{"formula": "a Ga vacancy near the interface of Al2O3 on Ga-terminated GaAs(001)", "case": "0.8 Å into the GaAs from interface 1, the upper cation-terminated (001) face of GaAs against Al2O3, at a site bonded to 2 As + 2 O", "xc": "HSE06 hybrid DFT", "remark": "one site in one model; one charge is only metastable; this method missed its lab check", "trap energy ET − EV for the -2/-3 transition, with respect to the a-Al2O3 valence band [eV]": 4.04, "(-2/-3) charge transition level below the CBM of amorphous Al2O3 [eV]": 1.40}
{"formula": "the reaction Ir(Me-amd)(CO)2* → Ir(Me-amd)(CO)* + CO* on Ir(111) precovered with 23.0 B per nm²", "case": "1.61 nm² cell, Me-amd: N,N'-dimethylacetamidinate", "xc": "r2SCAN+rVV10//rev-vdW-DF2", "remark": "the same calculation in rev-vdW-DF2 missed its lab check on clean surfaces' barriers; the layer has a lower arrangement that the search missed; the surface itself rearranges; the search may have missed a lower arrangement of the layer; the path may rise further; only an estimate, as no saddle converged", "energy of the activated complex relative to the reactant in the gas phase [eV]": -3.50}
{"formula": "a-SiO2 (4.1 OH/nm²)", "case": "band of the Si-O stretch of OH bonded to Si (3 modes per cell) at the reacting site before the step O-H* + SiMe3Cl → O-SiMe3* + HCl, A_cell = 1.5 nm²", "xc": "rev-vdW-DF2", "remark": "one small patch, and a learned potential made the glass", "d_avg of the bonds involved in the stretching mode [Å]": 1.632}
{"formula": "the gas-phase reaction MoCp2 + SiF(OH)(OSiH3)2 → MoH(OSiF(OSiH3)2)Cp2", "case": "second reactant: a molecular model of a silanol beside a fluoride; surface modeled: silica", "xc": "ωB97X-D3(BJ)", "H–O distance in the product (broken bond) [Å]": 2.46, "Mayer bond order of the broken H-O bond in the product": 0.00, "length of the newly formed Mo–H bond in the product [Å]": 1.66, "Mayer bond order (MBO) of the newly formed Mo–H bond in the product": 0.82, "length of the newly formed Mo–O bond in the product [Å]": 2.08, "Mayer bond order (MBO) of the newly formed Mo–O bond in the product": 0.58}
{"formula": "gaseous Mo(CNMe)", "case": "name: (methyl isocyanide)molybdenum", "xc": "binary-encounter-Bethe (BEB) theory on G0W0 levels//ωB97X-D3(BJ)", "remark": "not checked against measurements; a ground state's spin is unsure", "total electron impact ionisation cross-section at 8 eV [Å²]": 0.513, "total electron impact ionisation cross-section at 10 eV [Å²]": 1.91, "total electron impact ionisation cross-section at 12 eV [Å²]": 3.30, "total electron impact ionisation cross-section at 15 eV [Å²]": 5.40, "total electron impact ionisation cross-section at 20 eV [Å²]": 8.61, "total electron impact ionisation cross-section at 30 eV [Å²]": 12.4}
{"formula": "F-43m phase of AlP with C-for-Al substitution at 6.25% of the Al positions (doping level 1.5×10²¹ cm⁻³)", "case": "periodic dopants in the neutral charge state, lattice vectors of the r2SCAN-relaxed undoped host, spin-orbit effects omitted", "xc": "TASK on r2SCAN geometries", "remark": "not checked against measurements", "total moment μ_tot per dopant [μB]": 0.94, "C magnetic moment [μB]": 0.14, "magnetic moment on the neighbours of C [μB]": 0.18}
{"formula": "hydroxylated anatase TiO2(001) at a terminal OH coverage of 4.7 nm⁻²", "case": "surface Ti atom (bonded to 6 O; 1.5 Å below the adsorbate-free surface's top heavy atom) beside reacted SiH2I2 (split into H2ISi (on O) and I (on Ti)), surface coverage 0.78 nm⁻²", "xc": "r2SCAN on r2SCAN+rVV10 geometries", "remark": "the real surface's full reconstruction is left out; other products may be lower", "Bader atomic charge q(Ti) in the electronic ground state [e]": 2.30}
{"formula": "In-Ga-Zn oxide (amorphous, 1:1:4 metal atomic ratio)", "case": "Zn atom (bonded to 4 O; 3.30 Å from the defect) at an O vacancy (charge 0; the missing O was bonded to 2 Ga and 2 Zn; nearest metals Ga at 1.5 Å, Ga at 1.6 Å, Zn at 2.5 Å, Zn at 2.8 Å and Zn at 3.3 Å)", "xc": "r2SCAN meta-GGA", "remark": "not checked against measurements; a learned potential made the glass; includes a lasting rearrangement of the glass; with the core hole its sign may differ", "initial-state zinc 1s core-electron binding energy minus its mean value in the film without defects [eV]": 0.44, "Zn 1s binding energy shift in the initial-state approximation, relative to the same atom without the defect [eV]": 0.01}
{"formula": "Si3N4 on polar-face Al0.25Ga0.75N", "case": "N atom (bonded to 4 Si at 1.78 to 1.95 Å; 3.5 Å from the defect's centre; 3.5 Å into the amorphous Si3N4 from the interface at the metal face (0001) of Al0.25Ga0.75N) at an N vacancy (charge +3; 5.3 Å into the amorphous Si3N4 from the interface at the N face (000-1) of Al0.25Ga0.75N) in a stack", "xc": "HSE06 ΔSCF", "remark": "atoms' shifts narrowly missed their lab check; one small model of the interface; includes a wider rearrangement of the stack; atoms move off their sites; includes this model's interface dipole", "ΔBE(N 1s) vs. the interior average of defect-free Al0.25Ga0.75N [eV]": 2.50}
{"formula": "aminated monoclinic HfO2(001) (bridging NH2: 3.8 nm⁻², bridging OH: 3.8 nm⁻²)", "case": "surface O atom (bonded to H and 2 Hf; accepting an H bond from O; 0.3 Å below the adsorbate-free surface's top heavy atom) beside reacted Cl2 (split into Cl (on Hf) and Cl (on N)), surface coverage 0.95 nm⁻²", "xc": "HSE06 ΔSCF on r2SCAN+rVV10 geometries", "remark": "its lab check passed, but had no case like this; the surface is metastable, as it has a lower form; other products may be lower", "O 1s binding energy (referenced to the vacuum level of the adsorbate-free surface, calibrated to one measured line) [eV]": 536.48, "O 1s chemical shift referenced to the substrate's own O 1s line [eV]": 1.78}
{"formula": "O vacancy near an interface of the HfO2/SiO2/Si(001) stack", "case": "0.3 Å into the Si from interface 1, the upper (001) face of Si against SiO2, total charge 0, reaction: Si-Si + H2O → Si-OH + H-Si", "xc": "HSE06 hybrid DFT", "remark": "one path at one site in one model; the molecule starts bonded to another atom; not checked against measurements", "formation energy of the initial state from the neutral site and gas-phase H2O [eV]": -1.45}
{"formula": "In vacancy near the interface of Al2O3 on In-terminated InP(001)", "case": "at 3.5 Å into InP off interface 1, the cation-terminated InP (001) upper face bordering Al2O3, with bonds to 4 P", "xc": "HSE06 hybrid DFT", "remark": "one site in one model; one charge is only metastable; the defect moves or rebonds away from this site; includes a wider rearrangement of the stack; this method missed its lab check", "0/-1 CTL relative to the InP VBM [eV]": 1.46, "Ec − E(0/-1), InP [eV]": -0.14, "trap energy ET − EV for the 0/-1 transition, with respect to the a-Al2O3 valence band [eV]": 3.20, "(0/-1) charge transition level below the CBM of amorphous Al2O3 [eV]": 2.23}